crystal & system & theory & remark & enthalpy at 298 K with respect to the infinitely separated reactants [kJ/mol] \\
\hline
reactant complex of the gas-phase reaction Mo(cyclo[CH2CHCHCHCHCHCH])(CO)2 + SiH3OH → MoH(cyclo[CH2CHCHCHCHCHCH])(OSiH3)(CO)2 & singlet; second reactant: a molecular model of a lone silanol, in its smallest model; surface modeled: silica & r2SCAN-D4//ωB97X-D3(BJ) & not checked against measurements & -106.7 \\
product complex of the gas-phase protolysis Rh(acac)3 + HCl → Rh(acac)2Cl + Hacac & singlet; Hacac: acetylacetone (enol), acac: acetylacetonate & PBE0-D3(BJ)//ωB97X-D3(BJ) & not checked against measurements & -33.1 \\
precursor complex in the gas-phase ligand metathesis of InCl3 with AlH(CH3)2 giving InHCl2 and Al(CH3)2Cl & spin singlet & ωB97M-V//ωB97X-D3(BJ) & not checked against measurements & -104.0 \\
the product complex of the gas-phase ligand exchange AlF3 + BCl3 → AlClF2 + BCl2F & singlet & r2SCAN-D4//ωB97X-D3(BJ) & not checked against measurements & -118.1 \\
ZrHCl3···SiH3SiH2Cl product complex formed by gas-phase ligand exchange between ZrCl4 and Si2H6 & spin singlet & ωB97M-V//ωB97X-D3(BJ) & not checked against measurements & 81.9 \\
intermediate of the gas-phase ligand exchange NbCl5 + Al(N(CH3)2)3 → Nb(N(CH3)2)Cl4 + Al(N(CH3)2)2Cl & singlet state, old and new bonds both present & ωB97M-V//ωB97X-D3(BJ) & not checked against measurements & -147.7 \\
pre-reaction complex of the gas-phase protolysis HfI4 + CH3OH → Hf(CH3O)I3 + HI & spin singlet & PBE0-D3(BJ)//ωB97X-D3(BJ) & not checked against measurements & -70.3 \\
reaction intermediate of HfCl4 + AlH3 → HfHCl3 + AlH2Cl (ligand exchange, gas phase) & singlet state, old and new bonds both present & PBE0-D3(BJ)//ωB97X-D3(BJ) & not checked against measurements & -107.1 \\
prereaction complex for gas-phase formation of RhH(NH2)Cl(PF3)2 from RhCl(PF3)2 and NH3 by oxidative addition (OA) & spin singlet & ωB97M-V//ωB97X-D3(BJ) & not checked against measurements & -150.5 \\
WClF5···AlCl2F product complex formed by gas-phase ligand exchange between WF6 and AlCl3 & spin singlet & PBE0-D3(BJ)//ωB97X-D3(BJ) & not checked against measurements & -39.2 \\
product complex of the gas-phase reaction Hf(CH3O)(MeCp)2(CH3) + SiH3OH → Hf(OSiH3)(MeCp)2(CH3) + CH3OH & singlet; second reactant: a molecular model of a lone silanol, in its smallest model; surface modeled: silica & PBE0-D3(BJ)//ωB97X-D3(BJ) & not checked against measurements & -56.6 \\
reactant complex (RC) for the abstraction TaBr5(g) + CH3(g) → TaBr4(g) + CH3Br(g) & calculated as a doublet & r2SCAN-D4//ωB97X-D3(BJ) & not checked against measurements; strong spin-orbit coupling is left out & -19.9 \\
prereaction complex for gas-phase formation of MoHI(CO)5 from Mo(CO)5 and HI by oxidative addition (OA) & spin singlet & r2SCAN-D4//ωB97X-D3(BJ) & not checked against measurements & -66.9 \\
an intermediate of the gas-phase oxidative addition Co(CO)2(NO) + Si2H6 → Co(SiH3)2(CO)2(NO) & singlet, with both the old and the new bonds & PW6B95-D3(BJ)//ωB97X-D3(BJ) & not checked against measurements; spin-contaminated & -49.2 \\
SiHBr3···AlH2Br product complex formed by gas-phase ligand exchange between SiBr4 and AlH3 & spin singlet & r2SCAN-D4//ωB97X-D3(BJ) & not checked against measurements & -113.6 \\
an intermediate of the gas-phase addition MoO2I2 + HCHO → Mo(HCOO)(OH)I2 & singlet, whose only reacting bonds are the old H-C and the new C-O & PW6B95-D3(BJ)//ωB97X-D3(BJ) & not checked against measurements & 1.8 \\
product complex of the gas-phase ligand exchange Mo(CH2CHCH2)Cp(CO)2 + SiH2Cl2 → MoCpCl(CO)2 + SiH2ClCH2CHCH2 & spin singlet & r2SCAN-D4//ωB97X-D3(BJ) & not checked against measurements & 17.4 \\
precursor complex in the gas-phase ligand metathesis of HfCl4 with Zn(C2H5)2 giving Hf(C2H5)Cl3 and Zn(C2H5)Cl & spin singlet & PBE0-D3(BJ)//ωB97X-D3(BJ) & not checked against measurements & -26.6 \\
the reactant complex of the gas-phase oxidative addition Ru(tmm)(CO)2 + Si2H6 → Ru(SiH3)2(tmm)(CO)2 & singlet; tmm: trimethylenemethane & PBE0-D3(BJ)//ωB97X-D3(BJ) & not checked against measurements & -121.3 \\
precursor complex in the gas-phase ligand metathesis of Rh(CH2CHCH2)3 with AlI3 giving Rh(CH2CHCH2)2I and Al(CH2CHCH2)I2 & spin singlet & PW6B95-D3(BJ)//ωB97X-D3(BJ) & not checked against measurements & -72.8 \\
prereaction adduct in the vapor-phase silylation ScCl3 + SiH4 → Sc(SiH3)Cl2 + HCl & spin singlet & PBE0-D3(BJ)//ωB97X-D3(BJ) & not checked against measurements & -40.8 \\
precursor complex in the gas-phase ligand metathesis of IrF6 with AlH3 giving IrHF5 and AlH2F & quartet state & ωB97M-V//ωB97X-D3(BJ) & not checked against measurements; a structure keeps a stray imaginary mode; strong spin-orbit coupling is left out & -232.9 \\
reactant complex (RC) of WCl5(g) + Si(OH)(NH2)3(g) → W(OSi(NH2)3)Cl4(g) + HCl(g) & doublet; second reactant: a molecular model of a silanol on nitride; surface modeled: silicon nitride & PW6B95-D3(BJ)//ωB97X-D3(BJ) & not checked against measurements; strong spin-orbit coupling is left out & -128.5 \\
product complex of the gas-phase ligand exchange Pt(MeCp)(CH3)3 + BH3 → PtH(MeCp)(CH3)2 + BH2CH3 & spin singlet & PW6B95-D3(BJ)//ωB97X-D3(BJ) & not checked against measurements & -90.8 \\
product complex of the gas-phase reaction Hf(CH3)2Cp2 + SiH(OSiH3)3 → HfH(CH3)Cp2 + Si(CH3)(OSiH3)3 & singlet; second reactant: a molecular model of a hydride; surface modeled: silica & PW6B95-D3(BJ)//ωB97X-D3(BJ) & not checked against measurements & -72.0 \\
the reactant complex of the gas-phase ligand exchange Cu(acac)2 + BH3 → CuH(acac) + BH2OC(CH3)(CHC(CH3)(O)) & doublet; acac: acetylacetonate & r2SCAN-D4//ωB97X-D3(BJ) & not checked against measurements & -82.8 \\
HfCl4···SiCl2 reactant complex on the gas-phase insertion pathway to Hf(SiCl3)Cl3 & spin singlet & PW6B95-D3(BJ)//ωB97X-D3(BJ) & not checked against measurements & -76.8 \\
an intermediate of the gas-phase reaction Al(CH3CH(CH3)O)(CH3)2 + Si(OH)(OSiH3)3 → Al(CH3)2(OH) + Si(OSiH3)3(OCH(CH3)2) & singlet, with both the old and the new bonds; second reactant: a molecular model of a lone silanol; surface modeled: silica & PBE0-D3(BJ)//ωB97X-D3(BJ) & not checked against measurements & -114.0 \\
intermediate of the gas-phase ligand exchange Ir(Me-amd)(CO)2 + BH3 → IrH(CO)2 + BH2N(C(CH3)(NCH3))(CH3) & singlet, with both the old and the new bonds; Me-amd: N,N'-dimethylacetamidinate & PBE0-D3(BJ)//ωB97X-D3(BJ) & not checked against measurements & -243.6 \\
reactant complex of the gas-phase ligand exchange Ni(CH2CHCH2)Cp + AlI3 → NiCpI + Al(CH2CHCH2)I2 & spin singlet & ωB97M-V//ωB97X-D3(BJ) & not checked against measurements & -47.0 \\
reactant complex of the gas-phase ligand exchange Pt(CH3)2(cod) + BH3 → PtH(CH3)(cod) + BH2CH3 & singlet; cod: 1,5-cyclooctadiene & PBE0-D3(BJ)//ωB97X-D3(BJ) & not checked against measurements & -41.0 \\
intermediate of the gas-phase reaction Al(CH3CH(CH3)O)(CH3)2 + cyclo[OSiH2OSiH2OSiH2OSiH2] → Al(OSiH2OSiH2OSiH2OSiH2OCH(CH3)2)(CH3)2 & singlet, with both the old and the new bonds; second reactant: a molecular model of a siloxane ring of four Si; surface modeled: silica & r2SCAN-D4//ωB97X-D3(BJ) & not checked against measurements & -95.4 \\